Simulation summary

Within PET-MAD scaled to r²SCAN+rVV10, in a cluster expansion on structures that the potential relaxed and DFT didn't, CdSiAs2 [Pna21] is found to have an order-disorder temperature T$_{OD}$ of 3351 K, a temperature of complete disorder from a cluster expansion fitted to a machine-learned potential and scaled to DFT of 3456 K, an antisite fraction at 1000 K (MLIP cluster expansion scaled to DFT) of 0.0 % and an ordering energy from an MLIP-based cluster expansion, scaled to DFT of 137 meV atom⁻¹.